Computed values

Calculations on LiCuP2N4 in Pc with r2SCAN meta-GGA yield a calculated band gap Eg of 3.32 eV.
With r2SCAN meta-GGA, we obtain for Lu4Pd3 in I4/mmm a magnetic moment of 0.00 Bohr magnetons per atom.
Calculations on the Y2RhGe6 (001) surface in Cmce with RPBE (remark: on (001), next to Ge) yield a DFT-RPBE H2O dissociation barrier starting from the gas-phase molecule of 0.60 eV, a RPBE transition-state energy for H2O dissociation of 0.60 eV and a RPBE energy of H2O fragments coadsorbed on neighboring sites of -0.13 eV.
With r2SCAN meta-GGA, we obtain for the Zn4GeS6 (101) surface in Cc a surface energy σ of 0.33 J/m^2.
With r2SCAN meta-GGA, we obtain for ThRu3 in Cmcm a volume of 17.9 Å^3/atom.
With r2SCAN meta-GGA, we obtain for silver trifluoride (AgF3) in C2/c a magnetic moment of 0.00 Bohr magnetons per atom.
With r2SCAN meta-GGA, we obtain for MoZn4In8Sn3P16 in P-4m2 (remark: the magnetic order is undecided) a maximum magnetic moment on an individual atom of 1.16 μB, a saturation magnetisation μ_0M_s of 0.03 T and an energy gain of the FM state over the most stable alternative spin configuration of -7 meV per magnetic atom.
With r2SCAN meta-GGA, we obtain for Ni8SiSe15 in Cm a theoretical density of 6.36 g/cc, a signed distance to the hull of all other phases (positive above) of 73 meV per atom and a cohesive energy of 3.62 eV atom⁻¹.
With r2SCAN+rVV10, we obtain for Ag(S8)2(AsF6) in C2/c a calculated band gap Eg of 2.76 eV.
Calculations on the Na3LaAs2 (0001) surface in P-3m1 with r2SCAN meta-GGA (remark: may be polar) yield a surface energy σ of 0.58 J/m^2.
Calculations on TlMgF3 in Pm-3m with r2SCAN meta-GGA yield a heat of formation of -3.07 eV atom⁻¹.
Calculations on In9S8 in R3m with r2SCAN+rVV10 yield a volume of 29.3 Å^3/atom.
Calculations on PbNd6Ge2S14 in P3 with r2SCAN meta-GGA (remark: 4f moments left out) yield a magnetic moment of 0.00 Bohr magnetons per atom.
Calculations on Ba2Ge2BN in Imm2 with r2SCAN meta-GGA yield a magnetic moment of 0.00 Bohr magnetons per atom.
With HSE06 hybrid DFT, we obtain for La2Zr2O7 in Fd-3m (remark: without LO-TO splitting) a highest phonon wavenumber at q = 0 (without LO–TO splitting) of 747 cm^-1.
With HSE06 hybrid DFT, we obtain for Gd2VO2Se2 in R-3m a calculated band gap Eg of 2.44 eV.
Calculations on BaSrCa5Bi2SiO6 in Cm with r2SCAN meta-GGA yield a bulk elastic modulus of 53 GPa.
Calculations on CdS2 in P-421m with r2SCAN+rVV10 yield a heat of formation of -0.41 eV atom⁻¹.
With DFT (PBEsol), we obtain for the Lu2Co2Ga (001) surface in Immm (ISPIN = 1) a surface energy σ of 1.45 J/m^2.
With r2SCAN meta-GGA, we obtain for the Ba5Pt2Ga2O5 (111) surface in P4/nmm a work function of 2.08 eV.
With r2SCAN meta-GGA, we obtain for Ti2Ru2Rh2Al3 in I4/mmm a shear elastic modulus of 86 GPa and a Young's modulus (Y) of 227 GPa.
With RPBE, we obtain for the In2Ti10N9 (0001) surface in R-3m (slab: large) a RPBE-calculated oxygen adsorption energy ΔE_O* of 0.59 eV.
With r2SCAN meta-GGA, we obtain for LaCdPTe in P3m1 a magnetic moment of 0.00 Bohr magnetons per atom.
With r2SCAN+rVV10, we obtain for HgCd3In8Se16 in P-4 a shear elastic modulus of 16 GPa and a Young's modulus (Y) of 42 GPa.
Calculations on Ba2SrVO4N in P2_1/c with r2SCAN meta-GGA yield a theoretical density of 5.46 g/cc, a signed distance to the hull of all other phases (positive above) of 23 meV per atom and a cohesive energy of 5.66 eV atom⁻¹.
With r2SCAN+U, we obtain for Ca2NiIrO6 in P21/c a theoretical density of 6.25 g/cc and a signed distance to the hull of all other phases (positive above) of -24 meV per atom.
Calculations on AuRh2S4 in P-3m1 with r2SCAN+rVV10 yield a volume of 18.4 Å^3/atom.
With r2SCAN meta-GGA, we obtain for Ta2Nb3Te4 in C2/m a maximum magnetic moment on an individual atom of 0.30 μB, a saturation magnetisation μ_0M_s of 0.00 T, an abs(P(EF)) of 0.00 % and an energy gain of the FM state over the most stable alternative spin configuration of -7 meV per magnetic atom.
With r2SCAN meta-GGA, we obtain for Bi8GeV7O32 in P1 a volume of 13.2 Å^3/atom.
Calculations on NaNbN2 in P2_1/c with HSE06 hybrid DFT yield a calculated band gap Eg of 2.52 eV.
Calculations on ZrTa2SnN in P4/nmm with r2SCAN meta-GGA yield a heat of formation of -0.70 eV atom⁻¹.
With r2SCAN meta-GGA, we obtain for interstitial He in Na2Mg2NiGa4Al18Ti2O41 in C2/m a He binding energy (one added atom) of -0.27 eV, a lattice volume expansion due to a single helium interstitial of -2.4 Å^3 and a ΔM_tot of the cell on adding one He atom of 0.00 μB.